Task: estimate the r2SCAN with HSE06 band edges result for the Mg_Ti defect in cubic TiMg6O8 (space group Fm-3m) (remark: further charges may be stable).
Answer: transition level ε(-1/-2) measured from the VBM 2.35 eV and transition level ε(-1/-2) measured down from the CBM 3.12 eV

Q: What does r2SCAN meta-GGA give for tetragonal Ag3PdSc4 (space group P4/mmm)?
A: The dNN(Sc–Pd) is 2.87 Å and the dNN(Sc–Ag) is 2.94 Å.

Task: estimate the r2SCAN meta-GGA result for the (12-2) face of triclinic Pb2K6O5 (space group P-1) (outermost layer O, subsurface K6Pb2O4, from the bulk band edges).
Answer: EA 0.8 eV

Task: estimate the r2SCAN+rVV10 with HSE06 band edges result for K on Nd's site in KNdS2 (space group R-3m) (remark: further charges may be stable).
Answer: ZPL of the conduction-band-to-defect transition (initial charge state -1) 2.16 eV, Franck-Condon shift dFC for capture of an electron by a center of charge -1 0.58 eV, ⟨ħω⟩ (e⁻ capture, initial q = -1) 23 meV, lower limit of the Huang-Rhys parameter for electron capture at q = -1 25.3, classical barrier for nonradiative electron capture in the -1 charge state 1.07 eV and Eem (radiative e⁻ capture, initial charge -1) 1.58 eV